Task: estimate the optB88-vdW//rev-vdW-DF2 result for the reaction MoF6* + AlH3* → MoF5* + AlH3F* on Mo(110) (remark: the same calculation in rev-vdW-DF2 missed its lab check; an adsorbed state has a lower form, perhaps behind a barrier; only an estimate, as no saddle converged; a reactant or product has no intact minimum; further bonds break past the saddle).
Answer: activation barrier from reactants adsorbed at infinite separation 1.43 eV

Task: estimate the RPBE//rev-vdW-DF2 result for the surface reaction CH₃OH* + O* ⟶ CH₃O* + OH* on the Ru(0001) slab.
Answer: activation barrier from reactants adsorbed at infinite separation 0.53 eV